Simulation summary

gaseous RuH(CO)3⁻, singlet, anion of: tricarbonylhydridoruthenium by ωB97X-D3(BJ) => widest C–Ru–H angle 176 °
gaseous RuH(CO)3⁺, singlet, cation of: tricarbonylhydridoruthenium by ωB97X-D3(BJ) => widest C–Ru–H angle 86 °
gaseous RuH2(CO)4, name: tetracarbonyldihydridoruthenium by ωB97X-D3(BJ) => widest C–Ru–H angle 172 °, θ_H-Ru-H 83 °